Computed values

Crystal  Symmetry  System  Functional  Remark  Result
Cu2GeSe3  Cc  (010) surface, 17.6 Å film  PW91  doubtful: it includes the strain energy of another functional's geometry  surface energy per unit area 0.44 J m-2
Hf3CoPd2Ge3  Amm2  (010) surface, 11.8 Å film  DFT (PBE)  -  density of states N(E) averaged over approximately EF ± 0.2 eV 0.516 states/eV per atom
(112̄0) ordered GaP₀.₅As₀.₅ surface  R3m  3.9 Å film  DFT (PBE)  -  ionization potential (IP) 5.22 eV
GaAlP2  R3m  (11-20) surface, 5.8 Å film  HSEsol  -  electron affinity 5.01 eV
intermetallic Cu₂Ag₂In₃Sn  Pmm2  -  DFT (PBE)  -  density of states N(E) averaged over approximately EF ± 0.4 eV 0.339 states/eV per atom; excess enthalpy over a mechanical mixture of Pmm2 Cu₄In₃Sn and Pmm2 Ag₄In₃Sn 27.73 meV per atom
purple plague (Al₂Au)  -  (111) facet, 6.9 Å film  DFT (PBEsol)  -  density of states N(E) averaged over approximately EF ± 0.2 eV 0.614 states/eV per atom
Ga₂Al₂As₃P  Fmm2  -  PET-MAD-S 1.6 (machine-learned potential)  -  atomic volume 22.2 Å^3/atom
(110) chalcopyrite CGSe surface  -  8.1 Å film  PET-OMat-S (machine-learned potential)  -  surface energy per unit area 0.33 J m-2
Hf₂GeSiO₈  I4̄  Si_Hf× defect (site 2 of 2), 24-atom cell, from the pure elements  DFT (PBE)  -  formation energy E_f 6.83 eV
(010) ordered W₀.₇₅Mo₀.₂₅Si₂ surface  Cmmm  3.9 Å film  r2SCAN meta-GGA  -  calculated energy gap 0.00 eV
(110) indium pyrosilicate surface  C2/m  5.2 Å film  DFT (PBE)  -  ionization potential (IP) 7.22 eV
tellurium-I  -  Teᵢ× defect, 27-atom cell, from the pure elements  SevenNet-l3i5+D3(BJ) (machine-learned potential)  doubtful: it relaxed to a cell whose proportions differ from the given one's by over 8%  formation energy E_f 1.61 eV
ordered Ge₀.₁₂₅Si₀.₈₇₅  R3  Sb_Ge defect, 1 in 4  GFN1-xTB (tight binding)  -  density of states N(E) averaged over approximately EF ± 0.4 eV 0.230 states/eV per atom
(110) intermetallic MoCrAl surface  I4mm  8.7 Å film  DFT (PBE)  doubtful  WF 4.79 eV
tetragonal lead(II) titanate  -  Zr_Ti defect, 1 in 6  DFT-LDA  doubtful: it includes the strain energy of another functional's geometry  ΔE_sub -0.61 eV
magnesium lead oxide (MgPbO₂)  P4/nmm  -  DFT (PBEsol)  -  atomic volume 18.0 Å^3/atom
magnesium zinc oxide (Mg₂ZnO₃)  Immm  -  HSE06 hybrid DFT  -  calculated smallest valence-to-conduction band gap at the same k-point 4.990 eV
Sb₂Se₂Te  R3m  atomically thin sheet, 2 layers  DFT (PBE)  doubtful  electron affinity 5.11 eV
germanium(II) selenide  -  atomically thin sheet  revPBE  -  calculated largest energy gap near the Fermi level 0.923 eV; calculated occupied-unoccupied gap 0.923 eV
ordered Sn₀.₇₅Ge₀.₂₅O₂  Cmmm  V_O× defect (site 1 of 3), 24-atom cell, from the pure elements  PBE+D3(BJ)  doubtful: it includes the strain energy of another functional's geometry  formation energy E_f 3.68 eV
(100) strontium zirconium trioxide surface  Pnma  11.6 Å film  DFT (PBEsol)  -  electron affinity 2.33 eV
Zr3Si2GeN8  C2  -  DFT (PBE)  -  me* 0.71 m0
ScNi2Si2  I4/mmm  Co substituting for Ni, 25% Co  r2SCAN meta-GGA  -  density of states N(E) averaged over approximately EF ± 0.4 eV 0.519 states/eV per atom; spin polarisation near the Fermi level -0.73 %; net spin magnetic moment per cell 1.595 μ_B; max. atomic spin moment ms 1.004 μ_B
Ge₂PBr  -  Si_P defect in a sheet, under +2% of biaxial strain in its plane, 1 in 8  DFT (PBEsol)  -  ΔE_sub 1.08 eV